r²SCAN+rVV10//rev-vdW-DF2 run on reaction Ti(N(CH3)2)(Cp)* → Ti(N(CH3)2)* + (Cp)* on N/Ti-terminated TiN(100) (remark: this method puts whole depositions too far uphill) finished: reaction energy (each species adsorbed separately) = 2.02 eV
PBE0-D3(BJ)/SMD//B3LYP-D4 run on aqueous oxidation of the Si-As bond of Si(OH)3-AsH2 (a cluster model of arsenic-doped silicon) by HO2⁻, 1 M etchant, +3 explicit H2O, multi-step oxidation (remark: this method missed its lab check; the change with temperature is unreliable) finished: log10 of the Eyring rate per bond in s⁻¹ (80 °C, 1 mol/L of etchant) = 6.4
PBE0-D3(BJ)//ωB97X-D3(BJ) run on splitting of a free WCl₂Br₃ molecule into neutral WClBr₃ and Cl fragments (remark: not checked against measurements) finished: bond dissociation energy at 0 K = 2.72 eV
r²SCAN+rVV10 run on 7-cation-layer free-standing (0001) slab of hexagonal wurtzite AlN (P63mc), no adsorbates (remark: not checked against measurements; it may have no barrier to the lower form; only metastable) finished: mean cation Bader charge in cation layer 7 (counted from the polarization's positive face) = 2.42 e
HSE06 on r²SCAN geometries run on a-InGaZnO₄ obtained at a quenching rate of 3 K ps⁻¹, O atom (bonded to 2 In, 1 Ga and 1 Zn; 2.53 Å from the defect) at an O vacancy holding one H (charge -1; as H on metal; the missing O was bonded to 2 Ga and 1 Zn; nearest metals Ga at 1.6 Å, Zn at 1.7 Å, Ga at 2.1 Å, Ga at 3.1 Å and Zn at 3.5 Å) (remark: such values missed their lab check; a learned potential made the glass; it may ionize in a larger cell; metals trap two of the electrons, and in HSE06 such forms are almost never as stable as charge +1; the sign means little, as η is near 1) finished: quadrupole coupling C_Q of ¹⁷O = 1.63 MHz
DFT-r2SCAN run on B2 RuAl (space group Pm-3m), Cu on Al's site (remark: not checked against measurements) finished: relaxation volume = -1.4 Å³, slope of the formation energy with tensile biaxial strain in the (001) plane = 21 meV/%, slope of the formation energy with tensile strain under uniaxial stress along [100] = 7 meV/%
DFT-r2SCAN run on excess Mo atom in non-crystalline HfSiO₄, total cell charge +2, mean over cells of the lowest-energy site (remark: this method missed its lab check; a learned potential made the glass) finished: distance from Mo to its nearest atom = 2.12 Å
ωB97M-V//ωB97X-D3(BJ) run on gas-phase dissociation Si(NMe2)2(OiPr)⁺ → Si(NMe2)(OiPr) + NMe2⁺ (remark: not checked against measurements; a ground state's spin is unsure; the ion is taken intact, though it has a lower isomer) finished: dissociation energy at 0 K = 5.51 eV
harmonic transition-state theory on r²SCAN+rVV10//rev-vdW-DF2 run on H* + MoO(OH)Br₂* → H₂O* + MoOBr₂* on Si-terminated Mo₃Si(110) (remark: the same calculation in rev-vdW-DF2 missed its lab check on barriers) finished: log10 of the forward rate constant in s⁻¹ (200 °C, per site at unit coverages) = -3.2, log10 of the forward rate constant in s⁻¹ (300 °C, per site at unit coverages) = -0.2, log10 of the forward rate constant in s⁻¹ (400 °C, per site at unit coverages) = 1.9, log10 of the backward rate constant in s⁻¹ (300 °C, per site at unit coverages) = 1.9
scalar-relativistic ωB97M-V run on an isolated pair of neutral I and Cs atoms, lowest electronic state found, classical scattering by the repulsive part of the potential, by centre-of-mass energy (remark: not checked against measurements) finished: momentum-transfer cross section (at 100 eV) = 6.82 Å², momentum-transfer cross section (at 300 eV) = 4.10 Å², momentum-transfer cross section (at 1000 eV) = 2.21 Å², momentum-transfer cross section (at 3000 eV) = 1.16 Å²
DFT (LDA) run on rutile TiO₂ supercell (8 formula units) with 1 Sn substituting for Ti, monodomain C2/m phase under (110) epitaxial strain of 0%, referred to ideal rutile axes a ≤ b, fixed-strain response at 0 K (remark: the same calculation in r2SCAN+rVV10 missed its lab check; undoped rutile TiO2 comes out much too soft) finished: permittivity between fields of ±1 MV/cm (normal to the film) = 152, polarization induced by 1 MV/cm (normal to the film) = 13.36 μC/cm², energy density stored at 1 MV/cm (normal to the film) = 6.02 J/cm³
rev-vdW-DF2 run on the reaction SiH2SiH2* → 2 SiH2* on Co/Si-terminated CoSi(100) precovered with 12.8 Si per nm², 1.17 nm² cell (remark: this method missed its lab check on clean surfaces' barriers) finished: reverse activation barrier from the separately adsorbed products = 1.00 eV, energy of the transition state less that on the clean surface, both relative to the gas = 1.88 eV
r²SCAN-D4/SMD//B3LYP-D4 run on HBr-induced splitting of Sn(OH)₃-OSn(OH)₃ (SnO₂ model cluster) at its Sn–O bond under aqueous conditions, 3 more waters included explicitly, 1 mol dm⁻³ etchant with its components already associated, metal first takes up the new ligand (remark: this method missed its lab check; the change with temperature is unreliable; the metal has fewer neighbors than in many solids, so may react far more easily than its film; the metal may hold too few waters; ωB97M-V's barriers on metals are below measured ones; forms with a further bridge, which can be much lower, were left out) finished: log10 of the Eyring rate per bond in s⁻¹ (80 °C, 1 mol/L of preassociated etchant) = 5.6
r²SCAN molecular dynamics run on fluorinated α-Al2O3(0001), with 15.3 bridging F per nm², recoil ejection of F from the surface, kick along the outward normal to the F atom, which has 2 F-Al bonds to the surface and is outermost, 1.37 nm² cell at 0 K, one trajectory after a recoil of 9.357 eV finished: rise of the F (at 5.65 fs) = 0.54 Å, rise of the F (at 11.98 fs) = 1.07 Å, rise of the F (at 18.1 fs) = 1.51 Å, rise of the F (at 26.81 fs) = 2.03 Å, rise of the F (at 37.33 fs) = 2.55 Å, rise of the F (at 49.78 fs) = 3.06 Å
r²SCAN+rVV10 run on pristine Ru(0001), reaction Hf(NMe2)4 → Hf(NMe2)3* + NMe2* (Hf(NMe2)4 = tetrakis(dimethylamido)hafnium) at a full inhibitor layer of butanal (bound by butanal → C4H7O* + ½ H2; 3.8 per nm²), 1.57 nm² surface unit cell (remark: not checked against measurements; the inhibitors move aside, over an unknown barrier) finished: transition-state energy (relative to the separated reactants) = 1.63 eV, activation barrier (from the adsorbed state) = 2.39 eV, shift of the transition-state energy by the inhibitor (inhibited less uninhibited surface, each at its best site) = 4.82 eV, reaction energy (from the separated reactants to the adsorbed products) = 1.01 eV
DFT-r2SCAN run on ordered Hf₀.₅Zr₀.₅O₂ (space group Pc, No. 7), oxygen divacancy (V_O–V_O), ordered alloy, ground-state structure in each charge state (remark: not checked against measurements) finished: lowest principal value of the elastic dipole (positive if it expands the crystal) (charge -2, Fermi level at the valence band top) = -9.9 eV, middle principal value of the elastic dipole (positive if it expands the crystal) (charge -2, Fermi level at the valence band top) = 5.3 eV, highest principal value of the elastic dipole (positive if it expands the crystal) (charge -2, Fermi level at the valence band top) = 6.2 eV
DFT-PBEsol run on C substituting for Si at the (113) twin boundary in C54 TiSi2, one solute atom per 0.72 nm², with a the shortest axis and c the longest (remark: not checked against measurements; the fracture surfaces are metastable) finished: Rice-Wang change in the work of separation per solute atom (negative if embrittling) (solute left where the cleavage finds it) = 0.26 eV
DFT-HSE06 run on H at an interstitial site in amorphous In-Ga-Zn oxide (In:Ga:Zn = 2:1:2 at. ratio) (remark: a learned potential made the glass; not checked against measurements; some of its traps are shallow in r2SCAN, and may ionise in a larger cell) finished: standard deviation over sites of the energy as a hydroxyl beside two trapped electrons less that as a hydride (charge -1) = 0.34 eV
PBEsol (partly with r²SCAN force constants) + T-matrix and Boltzmann transport run on rutile O₂Sn, H at an interstitial site, charge state +1, free-carrier scattering neglected, defect concentration 1 × 10²⁰ cm⁻³, directionally averaged (remark: the same calculation in r2SCAN missed its lab check on dopants that give free carriers; the defect's scattering is probably a little low) finished: reduction of the lattice thermal conductivity at 300 K = 12 %, added thermal resistivity at 300 K = 3.5 m K/kW
PBE0-D3(BJ)//ωB97X-D3(BJ) run on intermediate in the gas-phase formation of BHCl₂ and AlH₂Cl from BCl₃ and AlH₃ via ligand exchange, S = 0, new bonds formed and old bonds not yet broken (remark: not checked against measurements) finished: enthalpy at 298 K relative to the separated reactants = -107.9 kJ/mol
B2GP-PLYP-D3(BJ)//ωB97X-D3(BJ) run on dissociative electron attachment to gas-phase MoBr(CO)₂ yielding Mo(CO)₂⁻ + Br (remark: not checked against measurements; a ground state's spin is unsure) finished: thermochemical threshold energy at 0 K = 2.28 eV
r²SCAN+rVV10 run on tetragonal P42/nmc HfO₂ co-doped with La on 12.5% of cation sites and F on 6.25% of anion sites, 0 GPa, Hf₂₈La₄O₆₀F₄ quasirandom supercell, single configuration (remark: the tetragonal cell is distorted, and is tetragonal only on average) finished: volume per cation site = 34.71 Å³
r²SCAN+rVV10 run on mono-F-terminated Si(100)-(2×1) (one F bonded to each dimer atom), etch step (*Si)2(*SiF)GeF → the surface without it + GeF2(g) (GeF2 leaving, with its neighbour's F; Ge in place of the reacting Si atom), surface unit cell of 1.18 nm² (remark: for the first to leave a perfect terrace) finished: zero-point correction to the reaction energy (to the separated products) = -0.13 eV
ωB97M-V without VV10//ωB97X-D3(BJ) run on gaseous TiCp2Cl2, name: dichlorobis(cyclopentadienyl)titanium (remark: not checked against measurements) finished: mean static electronic polarizability = 24.6 Å³